Relaxed structures from a DFT study of these cases:
- the reaction Al(hfac)2* + F* + Hhfac(g) → Al(hfac)3* + HF(g) at a top Al atom (originally bonded to 6 F) on α-AlF3(01-12) at its sixfold site
- the reaction Al(hfac)3* → Al vacancy + Al(hfac)3(g) at a top Al atom (originally bonded to 6 F) on α-AlF3(01-12) at its sixfold site
- the reaction Al* + 3 F* → Al vacancy + AlF3(g) at a top Al atom (originally bonded to 6 F) on α-AlF3(01-12) at its sixfold site
- the reaction Al* + 3 F* + 3 Hhfac(g) → Al vacancy + Al(hfac)3(g) + 3 HF(g) at a top Al atom (originally bonded to 6 F) on α-AlF3(01-12) at its sixfold site
- the vacancy left by removing a top Al atom (originally bonded to 6 F) and 3 F on α-AlF3(01-12) at its sixfold site
- the etch reaction AlF3(s) + 3 Hhfac(g) → Al(hfac)3(g) + 3 HF(g) of bulk AlF3 (R-3c)
- a top Al atom (originally bonded to 6 F) carrying 2 hfac (the surface has 2 F fewer) on α-AlF3(01-12) at its sixfold site
- a top Al atom (originally bonded to 6 F) carrying 3 hfac (the surface has 3 F fewer) on α-AlF3(01-12) at its sixfold site

They can include metastable forms and reference structures, such as a clean host or a free molecule. Learned potentials proposed many of the starting structures, and made any amorphous part.

A slab (Al48C15F159H3O6), relaxed in r2SCAN+rVV10 with the first 56 atoms held:
231
Lattice="13.872 0 0 0.5614 13.8607 0 0 0 30" pbc="T T F"
F 6.68 0.451 6
F 13.616 0.451 6.001
F 3.353 3.916 6
F 10.285 3.914 6.001
F 6.958 7.379 6.001
F 13.898 7.383 6
F 3.633 10.847 6
F 10.57 10.849 6
F 1.965 0.369 7.363
F 8.901 0.369 7.363
F 3.991 1.794 7.396
F 10.927 1.794 7.397
F 5.574 3.834 7.363
F 12.509 3.834 7.362
F 0.663 5.26 7.395
F 7.6 5.259 7.396
F 2.246 7.3 7.363
F 9.181 7.299 7.362
F 4.272 8.725 7.396
F 11.207 8.725 7.395
F 5.854 10.765 7.363
F 12.791 10.765 7.363
F 0.944 12.19 7.396
F 7.88 12.19 7.396
Al 0.153 0.141 7.579
Al 7.089 0.141 7.579
Al 3.762 3.606 7.579
Al 10.697 3.606 7.58
Al 0.434 7.072 7.579
Al 7.37 7.071 7.579
Al 4.042 10.536 7.579
Al 10.978 10.537 7.579
Al 3.605 0.18 7.966
Al 10.541 0.18 7.967
Al 0.277 3.646 7.966
Al 7.214 3.645 7.967
Al 3.886 7.111 7.966
Al 10.822 7.111 7.965
Al 0.559 10.576 7.966
Al 7.494 10.576 7.966
F 6.93 1.913 8.076
F 13.866 1.913 8.076
F 2.002 3.298 8.083
F 8.938 3.297 8.086
F 3.603 5.378 8.076
F 10.539 5.378 8.075
F 5.611 6.763 8.085
F 12.546 6.763 8.082
F 7.211 8.843 8.075
F 14.147 8.843 8.077
F 2.283 10.227 8.084
F 9.219 10.228 8.083
F 3.883 12.308 8.076
F 10.819 12.308 8.077
F 5.891 13.693 8.084
F 12.827 13.693 8.084
F 4.143 3.344 9.423
F 11.073 3.364 9.428
F 0.81 6.8 9.422
F 7.749 6.816 9.417
F 4.429 10.259 9.409
F 1.122 13.727 9.406
F 11.323 10.266 9.47
F 8.001 13.761 9.458
F 3.315 0.633 9.609
F 10.231 0.567 9.619
F 6.896 4.058 9.614
F 13.84 4.075 9.611
F 3.561 7.543 9.611
F 10.507 7.514 9.624
F 7.201 11.005 9.618
F 14.099 10.991 9.61
F 12.413 0.604 10.785
F 2.403 10.985 10.849
F 4.556 12.42 10.837
F 0.689 2.01 10.883
F 2.13 4.069 10.862
F 9.063 4.084 10.895
F 4.269 5.497 10.88
F 12.664 7.51 10.887
F 5.726 7.557 10.864
F 0.944 8.939 10.88
F 7.883 8.961 10.887
F 11.503 12.371 10.891
F 5.48 0.62 10.961
F 7.589 2.02 10.985
F 11.197 5.469 10.953
F 9.35 10.999 10.982
Al 0.251 0.274 11.114
Al 3.876 3.752 11.134
Al 0.545 7.2 11.133
Al 7.479 7.226 11.125
Al 4.157 10.681 11.107
Al 7.236 0.268 11.218
Al 10.815 3.714 11.168
Al 11.104 10.678 11.238
Al 3.747 0.288 11.324
Al 0.416 3.737 11.335
Al 7.345 3.771 11.337
Al 4.016 7.225 11.341
Al 0.684 10.675 11.331
Al 10.714 0.252 11.386
Al 10.947 7.207 11.363
Al 7.627 10.688 11.354
F 10.416 2.032 11.567
F 3.489 2.051 11.62
F 5.584 3.449 11.615
F 12.551 3.4 11.595
F 7.069 5.541 11.577
F 14.048 5.5 11.62
F 2.266 6.894 11.616
F 9.187 6.898 11.625
F 3.765 8.987 11.611
F 12.827 10.325 11.641
F 5.868 10.352 11.601
F 7.35 12.43 11.632
F 14.327 12.434 11.59
F 2.548 13.815 11.586
F 9.496 13.785 11.605
F 10.707 8.962 11.654
F 3.84 11.17 12.827
F 13.769 0.732 12.867
F 10.551 4.077 12.939
F 3.554 4.233 12.872
F 7.155 7.696 12.866
F 14.101 7.658 12.872
F 11.144 0.005 12.995
F 7.027 0.604 13.041
F 7.715 3.607 13.044
F 10.86 11.087 13.046
F 4.721 13.843 13.029
F 0.846 3.461 13.052
F 11.321 6.944 13.098
F 4.412 6.961 13.068
F 1.077 10.407 13.055
F 7.986 10.426 13.092
F 2.144 0.732 14.103
F 12.703 4.223 14.257
F 0.994 12.582 14.314
F 4.265 2.168 14.367
F 7.835 5.666 14.44
F 2.392 7.598 14.391
F 4.57 9.114 14.408
F 5.978 11.139 14.377
Al 0.493 0.449 14.455
Al 3.947 3.904 14.518
F 5.69 4.148 14.47
F 0.975 5.616 14.458
Al 0.648 7.341 14.511
Al 7.558 7.387 14.51
F 9.307 7.593 14.459
F 11.468 9.057 14.521
Al 4.25 10.847 14.466
F 12.956 11.039 14.517
F 8.216 12.575 14.523
Al 10.969 3.874 14.63
Al 3.789 0.434 14.797
Al 7.141 0.371 14.809
Al 11.22 10.81 14.784
F 7.22 2.123 14.883
Al 0.499 3.864 14.852
Al 7.489 3.919 14.858
Al 11.086 7.318 14.913
Al 4.142 7.356 14.893
Al 0.827 10.771 14.869
Al 7.739 10.815 14.883
F 0.12 2.021 15.044
F 9.246 3.623 15.03
F 2.626 10.488 14.998
F 5.484 0.047 15.127
F 2.32 3.532 15.093
F 3.802 5.551 15.129
F 5.934 7.047 15.106
F 12.897 7.013 15.104
F 0.523 8.988 15.101
F 7.403 9.02 15.112
F 3.995 12.493 15.06
F 10.803 5.541 15.174
F 9.501 10.489 15.152
F 11.353 2.393 15.286
F 11.064 12.509 15.398
F 1.532 13.821 16.249
F 3.322 0.859 16.345
O 7.677 0.391 16.528
F 0.188 4.177 16.459
F 7.249 4.22 16.492
F 10.76 7.684 16.527
F 3.843 7.779 16.477
F 0.778 11.147 16.505
F 7.317 11.123 16.479
O 11.636 10.714 16.841
F 5.474 2.261 16.935
O 13.09 13.142 17.079
O 10.337 0.547 17.217
Al 11.274 12.627 17.197
F 13.169 8.498 17.383
C 7.559 1.244 17.468
O 9.519 12.111 17.639
F 10.843 3.764 17.724
C 1.422 13.813 17.663
C 9.933 1.566 17.814
C 11.238 9.857 17.751
C 6.125 1.606 17.91
F 0.981 1.202 18.046
C 13.929 13.222 18.012
C 8.607 1.881 18.1
F 12.233 2.128 18.057
F 2.424 13.098 18.098
F 5.448 0.492 18.18
C 11.005 2.566 18.303
C 12.335 8.952 18.307
C 9.22 11.065 18.255
C 10.026 9.915 18.376
H 8.392 2.705 18.763
F 6.12 2.379 18.996
F 11.86 7.939 19.019
F 7.234 10.011 19.035
F 7.234 12.182 18.955
H 9.746 9.139 19.073
F 13.062 9.738 19.146
O 11.482 12.456 19.063
C 7.977 11.11 19.159
C 13.762 12.924 19.358
F 10.879 2.737 19.632
C 12.504 12.564 19.798
H 0.717 13.011 20.045
F 8.428 11.155 20.436
C 12.23 12.311 21.282
F 11.562 11.167 21.441
F 11.477 13.308 21.77
F 13.358 12.249 21.994

A slab (Al48C15F159H3O6), relaxed in r2SCAN+rVV10 with the first 56 atoms held:
231
Lattice="13.872 0 0 0.5614 13.8607 0 0 0 30" pbc="T T F"
F 6.68 0.451 6
F 13.616 0.451 6.001
F 3.353 3.916 6
F 10.285 3.914 6.001
F 6.958 7.379 6.001
F 13.898 7.383 6
F 3.633 10.847 6
F 10.57 10.849 6
F 1.965 0.369 7.363
F 8.901 0.369 7.363
F 3.991 1.794 7.396
F 10.927 1.794 7.397
F 5.574 3.834 7.363
F 12.509 3.834 7.362
F 0.663 5.26 7.395
F 7.6 5.259 7.396
F 2.246 7.3 7.363
F 9.181 7.299 7.362
F 4.272 8.725 7.396
F 11.207 8.725 7.395
F 5.854 10.765 7.363
F 12.791 10.765 7.363
F 0.944 12.19 7.396
F 7.88 12.19 7.396
Al 0.153 0.141 7.579
Al 7.089 0.141 7.579
Al 3.762 3.606 7.579
Al 10.697 3.606 7.58
Al 0.434 7.072 7.579
Al 7.37 7.071 7.579
Al 4.042 10.536 7.579
Al 10.978 10.537 7.579
Al 3.605 0.18 7.966
Al 10.541 0.18 7.967
Al 0.277 3.646 7.966
Al 7.214 3.645 7.967
Al 3.886 7.111 7.966
Al 10.822 7.111 7.965
Al 0.559 10.576 7.966
Al 7.494 10.576 7.966
F 6.93 1.913 8.076
F 13.866 1.913 8.076
F 2.002 3.298 8.083
F 8.938 3.297 8.086
F 3.603 5.378 8.076
F 10.539 5.378 8.075
F 5.611 6.763 8.085
F 12.546 6.763 8.082
F 7.211 8.843 8.075
F 14.147 8.843 8.077
F 2.283 10.227 8.084
F 9.219 10.228 8.083
F 3.883 12.308 8.076
F 10.819 12.308 8.077
F 5.891 13.693 8.084
F 12.827 13.693 8.084
F 4.143 3.344 9.423
F 11.073 3.364 9.428
F 0.811 6.799 9.422
F 7.749 6.816 9.417
F 4.429 10.259 9.409
F 1.122 13.727 9.406
F 11.323 10.266 9.469
F 8.001 13.76 9.458
F 3.315 0.633 9.609
F 10.23 0.567 9.619
F 6.897 4.058 9.614
F 13.84 4.075 9.611
F 3.56 7.544 9.611
F 10.507 7.514 9.624
F 7.2 11.005 9.618
F 14.099 10.992 9.61
F 12.413 0.604 10.784
F 2.403 10.985 10.849
F 4.556 12.42 10.837
F 0.689 2.01 10.883
F 2.13 4.069 10.863
F 9.064 4.084 10.897
F 4.269 5.497 10.879
F 12.664 7.51 10.886
F 5.726 7.557 10.863
F 0.944 8.938 10.88
F 7.883 8.961 10.888
F 11.503 12.371 10.89
F 5.479 0.62 10.96
F 7.589 2.02 10.986
F 11.197 5.469 10.953
F 9.35 10.998 10.982
Al 0.251 0.273 11.113
Al 3.876 3.752 11.134
Al 0.545 7.199 11.132
Al 7.479 7.226 11.125
Al 4.157 10.681 11.107
Al 7.235 0.268 11.217
Al 10.815 3.714 11.168
Al 11.103 10.678 11.238
Al 3.747 0.288 11.323
Al 0.416 3.736 11.336
Al 7.345 3.771 11.338
Al 4.016 7.225 11.34
Al 0.684 10.674 11.33
Al 10.714 0.251 11.386
Al 10.947 7.207 11.362
Al 7.627 10.688 11.354
F 10.416 2.032 11.567
F 3.489 2.051 11.62
F 5.584 3.449 11.616
F 12.551 3.4 11.596
F 7.069 5.541 11.577
F 14.048 5.5 11.62
F 2.266 6.893 11.616
F 9.187 6.898 11.625
F 3.765 8.987 11.611
F 12.827 10.325 11.641
F 5.868 10.353 11.602
F 7.349 12.43 11.632
F 14.327 12.434 11.59
F 2.547 13.815 11.586
F 9.496 13.786 11.606
F 10.708 8.962 11.653
F 3.84 11.17 12.828
F 13.768 0.733 12.866
F 10.553 4.078 12.939
F 3.554 4.234 12.872
F 7.155 7.695 12.866
F 14.101 7.657 12.871
F 11.144 0.004 12.995
F 7.025 0.604 13.04
F 7.715 3.607 13.045
F 10.859 11.088 13.045
F 4.722 13.843 13.027
F 0.845 3.46 13.054
F 11.322 6.944 13.096
F 4.413 6.961 13.067
F 1.079 10.406 13.054
F 7.984 10.426 13.093
F 2.145 0.732 14.098
F 12.705 4.223 14.262
F 0.995 12.581 14.309
F 4.267 2.168 14.363
F 7.835 5.665 14.444
F 2.392 7.598 14.387
F 4.569 9.115 14.407
F 5.978 11.139 14.384
Al 0.495 0.447 14.452
Al 3.948 3.904 14.517
F 5.692 4.148 14.473
F 0.976 5.615 14.463
Al 0.648 7.34 14.51
Al 7.558 7.387 14.51
F 9.307 7.593 14.456
F 11.468 9.058 14.518
Al 4.249 10.847 14.467
F 12.956 11.04 14.513
F 8.214 12.574 14.523
Al 10.971 3.874 14.63
Al 3.788 0.436 14.794
Al 7.139 0.37 14.807
Al 11.221 10.811 14.783
F 7.221 2.122 14.885
Al 0.501 3.862 14.854
Al 7.491 3.917 14.86
Al 11.086 7.32 14.909
Al 4.142 7.356 14.891
Al 0.826 10.771 14.868
Al 7.74 10.814 14.884
F 0.123 2.017 15.048
F 9.248 3.622 15.032
F 2.626 10.489 15.001
F 5.483 0.048 15.127
F 2.322 3.531 15.093
F 3.802 5.552 15.128
F 5.933 7.047 15.106
F 12.897 7.014 15.103
F 0.524 8.988 15.1
F 7.404 9.019 15.113
F 3.994 12.495 15.059
F 10.803 5.542 15.174
F 9.501 10.49 15.151
F 11.355 2.39 15.281
F 11.063 12.514 15.392
F 1.54 13.804 16.244
F 3.319 0.865 16.34
O 7.675 0.387 16.528
F 0.191 4.172 16.462
F 7.251 4.216 16.495
F 10.76 7.686 16.525
F 3.84 7.78 16.475
F 0.773 11.147 16.504
F 7.322 11.119 16.482
O 11.634 10.718 16.832
F 5.473 2.261 16.943
O 13.089 13.151 17.072
O 10.336 0.554 17.215
Al 11.273 12.633 17.189
F 13.17 8.504 17.378
C 7.552 1.231 17.474
O 9.519 12.116 17.633
F 10.824 3.764 17.715
C 11.236 9.861 17.741
C 1.415 13.84 17.655
C 9.924 1.565 17.82
C 6.116 1.59 17.912
F 0.958 1.24 18.002
C 13.924 13.244 18.007
C 8.596 1.865 18.115
F 12.219 2.139 18.073
F 2.419 13.146 18.122
F 5.433 0.474 18.162
C 9.219 11.07 18.249
C 10.988 2.573 18.308
C 12.335 8.958 18.3
C 10.023 9.917 18.365
H 8.377 2.681 18.785
F 6.106 2.347 19.01
F 11.86 7.947 19.015
F 7.239 10.02 19.048
F 7.24 12.191 18.96
H 9.743 9.141 19.061
F 13.059 9.748 19.137
O 11.482 12.46 19.055
C 7.984 11.119 19.162
C 13.755 12.954 19.356
F 10.852 2.758 19.634
C 12.499 12.585 19.793
H 0.707 13.053 20.044
F 8.445 11.168 20.435
C 12.221 12.334 21.277
F 11.586 11.172 21.439
F 11.436 13.312 21.751
F 13.345 12.31 21.998

A slab (Al48C15F159H3O6), relaxed in r2SCAN+rVV10 with the first 56 atoms held:
231
Lattice="13.872 0 0 0.5614 13.8607 0 0 0 30" pbc="T T F"
F 6.68 0.451 6
F 13.616 0.451 6.001
F 3.353 3.916 6
F 10.285 3.914 6.001
F 6.958 7.379 6.001
F 13.898 7.383 6
F 3.633 10.847 6
F 10.57 10.849 6
F 1.965 0.369 7.363
F 8.901 0.369 7.363
F 3.991 1.794 7.396
F 10.927 1.794 7.397
F 5.574 3.834 7.363
F 12.509 3.834 7.362
F 0.663 5.26 7.395
F 7.6 5.259 7.396
F 2.246 7.3 7.363
F 9.181 7.299 7.362
F 4.272 8.725 7.396
F 11.207 8.725 7.395
F 5.854 10.765 7.363
F 12.791 10.765 7.363
F 0.944 12.19 7.396
F 7.88 12.19 7.396
Al 0.153 0.141 7.579
Al 7.089 0.141 7.579
Al 3.762 3.606 7.579
Al 10.697 3.606 7.58
Al 0.434 7.072 7.579
Al 7.37 7.071 7.579
Al 4.042 10.536 7.579
Al 10.978 10.537 7.579
Al 3.605 0.18 7.966
Al 10.541 0.18 7.967
Al 0.277 3.646 7.966
Al 7.214 3.645 7.967
Al 3.886 7.111 7.966
Al 10.822 7.111 7.965
Al 0.559 10.576 7.966
Al 7.494 10.576 7.966
F 6.93 1.913 8.076
F 13.866 1.913 8.076
F 2.002 3.298 8.083
F 8.938 3.297 8.086
F 3.603 5.378 8.076
F 10.539 5.378 8.075
F 5.611 6.763 8.085
F 12.546 6.763 8.082
F 7.211 8.843 8.075
F 14.147 8.843 8.077
F 2.283 10.227 8.084
F 9.219 10.228 8.083
F 3.883 12.308 8.076
F 10.819 12.308 8.077
F 5.891 13.693 8.084
F 12.827 13.693 8.084
F 4.142 3.348 9.425
F 11.063 3.369 9.438
F 0.813 6.797 9.417
F 7.749 6.811 9.42
F 11.338 10.239 9.433
F 4.439 10.267 9.417
F 1.107 13.733 9.422
F 7.972 13.758 9.462
F 3.351 0.615 9.625
F 10.236 0.584 9.612
F 6.902 4.066 9.615
F 13.838 4.07 9.611
F 3.572 7.545 9.615
F 10.505 7.508 9.628
F 7.175 11.029 9.602
F 14.109 10.993 9.61
F 12.407 0.593 10.823
F 7.887 8.961 10.85
F 11.509 12.363 10.822
F 0.686 2.01 10.885
F 2.13 4.079 10.856
F 9.061 4.077 10.912
F 4.273 5.499 10.889
F 12.659 7.514 10.884
F 5.734 7.559 10.881
F 0.947 8.933 10.851
F 2.426 10.992 10.853
F 9.351 10.988 10.919
F 4.579 12.421 10.884
F 7.579 2.015 10.984
F 11.185 5.469 10.985
F 5.478 0.608 11.059
Al 3.866 3.754 11.14
Al 0.547 7.197 11.127
Al 7.483 7.227 11.125
Al 4.168 10.683 11.121
Al 0.255 0.27 11.155
Al 7.236 0.266 11.223
Al 10.814 3.703 11.187
Al 11.118 10.675 11.161
Al 0.416 3.732 11.342
Al 7.339 3.769 11.338
Al 4.018 7.223 11.348
Al 0.704 10.667 11.328
Al 7.63 10.686 11.295
Al 10.709 0.239 11.373
Al 3.727 0.29 11.373
Al 10.952 7.208 11.37
F 9.49 13.754 11.55
F 10.411 2.017 11.583
F 3.481 2.059 11.625
F 12.545 3.398 11.596
F 5.581 3.453 11.608
F 7.078 5.549 11.595
F 14.04 5.505 11.6
F 2.271 6.898 11.62
F 9.188 6.917 11.64
F 3.777 8.987 11.62
F 10.709 8.977 11.642
F 5.89 10.341 11.604
F 12.826 10.319 11.619
F 14.327 12.413 11.602
F 2.548 13.804 11.588
F 7.367 12.414 11.651
F 13.825 0.702 12.882
F 3.552 4.225 12.885
F 14.103 7.661 12.858
F 7.183 7.755 12.878
F 3.912 11.159 12.867
F 0.852 3.489 13.044
F 7.697 3.582 13.041
F 10.543 4.054 12.964
F 1.167 10.345 13.012
F 8.002 10.39 13.043
F 10.807 11.136 12.96
F 11.598 13.773 12.988
F 4.033 0.022 13.109
F 7.115 0.587 13.07
F 4.428 6.953 13.076
F 11.317 6.975 13.117
F 12.673 4.22 14.24
F 13.017 11.052 14.248
F 2.014 0.656 14.447
F 5.672 4.142 14.433
F 0.966 5.627 14.394
F 7.838 5.678 14.378
F 2.411 7.597 14.422
F 4.624 9.099 14.366
F 1.291 12.484 14.35
F 4.19 2.164 14.495
Al 3.924 3.911 14.542
Al 0.658 7.339 14.498
Al 7.587 7.391 14.509
F 9.325 7.622 14.504
F 11.5 9.085 14.516
Al 4.246 10.812 14.513
Al 0.235 0.377 14.583
Al 11.322 10.817 14.59
F 6.041 11.071 14.592
F 8.146 12.529 14.572
Al 10.959 3.904 14.67
Al 7.131 0.4 14.832
Al 7.463 3.934 14.842
Al 0.868 10.793 14.816
Al 7.817 10.785 14.759
Al 3.706 0.411 14.928
F 7.164 2.147 14.922
Al 0.479 3.863 14.866
Al 11.123 7.328 14.946
Al 4.162 7.36 14.895
F 9.214 3.649 15.013
F 0.498 8.985 15.047
F 5.482 0.045 15.104
F 0.183 2.107 15.058
F 2.309 3.615 15.139
F 12.908 7.018 15.123
F 5.982 7.09 15.125
F 2.657 10.392 15.059
F 9.55 10.56 15.084
F 4.055 12.424 15.147
F 3.847 5.574 15.155
F 10.784 5.574 15.207
F 7.484 9.065 15.183
F 13.234 13.818 15.278
F 11.317 2.538 15.542
F 11.465 11.769 16.026
F 14.02 4.333 16.436
F 0.615 11.029 16.443
O 7.835 0.339 16.474
F 3.494 0.735 16.549
F 7.211 4.298 16.462
F 3.929 7.845 16.476
F 10.821 7.767 16.544
F 7.442 11.178 16.648
F 1.596 13.821 16.93
F 5.661 2.117 17.092
O 10.523 0.17 17.285
C 7.86 1.236 17.399
C 10.275 1.303 17.734
F 12.614 1.79 17.845
Al 11.537 12.315 17.814
O 13.3 12.783 17.762
C 8.983 1.826 17.916
O 9.722 11.849 17.897
C 6.495 1.613 18.002
C 7.724 10.686 18.014
F 7.157 9.508 18.069
F 11.243 3.445 18.154
O 12.022 10.521 18.231
C 9.237 10.71 18.166
C 1.643 13.417 18.215
C 11.435 2.138 18.327
F 13.054 8.001 18.256
F 2.481 12.383 18.299
F 5.943 0.486 18.486
H 8.862 2.693 18.548
C 9.888 9.558 18.541
C 11.295 9.558 18.56
H 9.348 8.649 18.746
C 14.102 13.028 18.683
F 7.095 11.541 18.769
F 1.569 0.557 18.946
F 6.604 2.485 19.001
C 12.065 8.332 19.077
F 11.274 7.278 19.271
F 11.446 1.908 19.666
O 11.481 12.689 19.65
C 13.799 13.023 20.049
F 12.601 8.672 20.266
C 12.476 12.874 20.423
H 0.686 13.235 20.785
C 12.08 12.956 21.897
F 10.597 0.047 22.079
F 11.55 11.786 22.286
F 13.121 13.223 22.692

A slab (Al48C15F159H3O6), relaxed in r2SCAN+rVV10 with the first 56 atoms held:
231
Lattice="13.872 0 0 0.5614 13.8607 0 0 0 30" pbc="T T F"
F 6.68 0.451 6
F 13.616 0.451 6.001
F 3.353 3.916 6
F 10.285 3.914 6.001
F 6.958 7.379 6.001
F 13.898 7.383 6
F 3.633 10.847 6
F 10.57 10.849 6
F 1.965 0.369 7.363
F 8.901 0.369 7.363
F 3.991 1.794 7.396
F 10.927 1.794 7.397
F 5.574 3.834 7.363
F 12.509 3.834 7.362
F 0.663 5.26 7.395
F 7.6 5.259 7.396
F 2.246 7.3 7.363
F 9.181 7.299 7.362
F 4.272 8.725 7.396
F 11.207 8.725 7.395
F 5.854 10.765 7.363
F 12.791 10.765 7.363
F 0.944 12.19 7.396
F 7.88 12.19 7.396
Al 0.153 0.141 7.579
Al 7.089 0.141 7.579
Al 3.762 3.606 7.579
Al 10.697 3.606 7.58
Al 0.434 7.072 7.579
Al 7.37 7.071 7.579
Al 4.042 10.536 7.579
Al 10.978 10.537 7.579
Al 3.605 0.18 7.966
Al 10.541 0.18 7.967
Al 0.277 3.646 7.966
Al 7.214 3.645 7.967
Al 3.886 7.111 7.966
Al 10.822 7.111 7.965
Al 0.559 10.576 7.966
Al 7.494 10.576 7.966
F 6.93 1.913 8.076
F 13.866 1.913 8.076
F 2.002 3.298 8.083
F 8.938 3.297 8.086
F 3.603 5.378 8.076
F 10.539 5.378 8.075
F 5.611 6.763 8.085
F 12.546 6.763 8.082
F 7.211 8.843 8.075
F 14.147 8.843 8.077
F 2.283 10.227 8.084
F 9.219 10.228 8.083
F 3.883 12.308 8.076
F 10.819 12.308 8.077
F 5.891 13.693 8.084
F 12.827 13.693 8.084
F 4.146 3.348 9.421
F 11.066 3.368 9.435
F 0.819 6.799 9.414
F 7.755 6.816 9.419
F 4.428 10.265 9.418
F 1.103 13.731 9.418
F 11.321 10.25 9.466
F 7.972 13.762 9.459
F 3.337 0.62 9.618
F 10.232 0.573 9.614
F 6.904 4.071 9.61
F 13.84 4.081 9.608
F 3.572 7.543 9.615
F 10.485 7.528 9.61
F 7.211 10.999 9.621
F 14.108 10.984 9.615
F 12.4 0.594 10.815
F 0.689 2.015 10.866
F 2.135 4.088 10.85
F 9.071 4.087 10.916
F 4.277 5.5 10.88
F 12.661 7.509 10.86
F 5.741 7.564 10.883
F 0.948 8.933 10.871
F 7.899 8.958 10.891
F 2.41 10.981 10.872
F 4.566 12.417 10.872
F 11.502 12.357 10.877
F 5.465 0.617 11.024
F 7.577 2.018 10.977
F 11.196 5.466 10.959
F 9.359 10.987 11.002
Al 0.249 0.276 11.149
Al 3.872 3.752 11.135
Al 0.553 7.199 11.12
Al 7.488 7.225 11.124
Al 4.162 10.682 11.123
Al 7.219 0.265 11.225
Al 10.822 3.701 11.184
Al 11.115 10.672 11.226
Al 0.426 3.732 11.335
Al 7.343 3.768 11.324
Al 4.024 7.223 11.345
Al 10.948 7.206 11.306
Al 0.692 10.672 11.347
Al 10.696 0.243 11.375
Al 3.723 0.288 11.36
Al 7.629 10.687 11.359
F 10.403 2.028 11.571
F 3.477 2.061 11.619
F 12.555 3.398 11.589
F 5.585 3.454 11.605
F 7.078 5.546 11.581
F 14.04 5.509 11.602
F 2.271 6.896 11.624
F 9.202 6.894 11.625
F 3.771 8.98 11.618
F 5.878 10.336 11.606
F 12.828 10.307 11.635
F 7.342 12.421 11.637
F 14.32 12.42 11.607
F 2.543 13.805 11.577
F 9.476 13.767 11.554
F 10.716 8.949 11.657
F 13.827 0.73 12.865
F 3.566 4.234 12.875
F 7.234 7.706 12.884
F 14.076 7.671 12.854
F 3.863 11.149 12.854
F 0.87 3.489 13.037
F 7.712 3.595 13.022
F 10.594 4.051 12.983
F 11.583 13.828 12.99
F 4.048 0.003 13.085
F 7.057 0.581 13.059
F 11.312 6.943 13.063
F 4.451 6.955 13.065
F 1.063 10.36 13.066
F 7.989 10.437 13.104
F 10.886 11.037 13.064
F 12.695 4.18 14.236
F 2.003 0.624 14.346
F 0.985 5.632 14.348
F 4.184 2.16 14.429
F 7.895 5.664 14.368
F 2.431 7.609 14.362
F 4.635 9.091 14.4
F 5.994 11.125 14.427
F 1.168 12.479 14.408
Al 3.948 3.904 14.527
F 5.698 4.14 14.459
Al 0.698 7.337 14.469
Al 7.577 7.367 14.529
Al 4.256 10.821 14.496
Al 0.223 0.406 14.574
F 12.958 10.985 14.579
F 8.195 12.577 14.597
Al 10.997 3.872 14.707
F 9.368 7.567 14.723
F 11.441 9.005 14.698
Al 7.105 0.387 14.839
Al 7.5 3.913 14.815
Al 11.157 7.26 14.791
Al 11.226 10.842 14.792
Al 3.684 0.406 14.889
F 7.186 2.142 14.864
Al 0.521 3.875 14.863
Al 4.174 7.355 14.886
Al 0.867 10.772 14.902
Al 7.738 10.818 14.895
F 9.258 3.573 14.958
F 2.655 10.382 15.017
F 5.45 0.058 15.117
F 0.252 2.134 15.09
F 2.335 3.622 15.141
F 3.843 5.568 15.123
F 5.974 7.013 15.125
F 12.903 6.987 15.079
F 0.515 8.937 15.114
F 7.434 9.002 15.11
F 9.507 10.474 15.136
F 4.011 12.433 15.137
F 12.572 0.171 15.156
F 10.804 5.575 15.207
F 11.056 12.43 15.554
F 11.386 2.802 15.908
F 7.322 4.292 16.443
F 0.187 4.43 16.408
O 7.72 0.478 16.539
F 3.405 0.795 16.487
F 3.876 7.789 16.468
F 7.371 11.046 16.526
F 0.786 10.959 16.566
F 1.538 13.739 16.643
F 10.985 7.468 16.757
F 5.542 2.313 16.884
O 11.505 10.573 16.949
O 10.4 0.398 17.371
C 7.677 1.379 17.444
Al 11.31 12.493 17.371
O 13.124 12.798 17.388
F 12.869 8.384 17.466
C 10.902 9.685 17.679
C 11.602 8.34 17.76
O 9.473 12.122 17.778
C 6.274 1.845 17.904
C 10.065 1.441 17.965
C 1.473 13.43 17.961
C 8.765 1.933 18.088
F 2.429 12.553 18.227
F 12.383 1.853 18.323
C 9.049 11.093 18.321
C 13.948 12.894 18.319
F 5.629 0.796 18.42
C 9.736 9.843 18.358
F 1.153 0.685 18.645
H 8.596 2.778 18.737
C 11.172 2.161 18.76
F 6.338 2.795 18.836
F 11.02 3.486 18.758
F 11.398 7.692 18.878
H 9.33 9.034 18.948
F 7.075 12.272 18.934
F 7.031 10.108 19.109
C 7.791 11.2 19.195
O 11.422 12.204 19.238
C 13.703 12.622 19.669
F 11.082 1.74 20.048
C 12.417 12.285 20.026
H 0.614 12.714 20.406
F 8.24 11.285 20.471
F 11.601 10.7 21.548
C 12.059 11.963 21.475
F 11.093 12.776 21.91
F 13.106 12.072 22.296
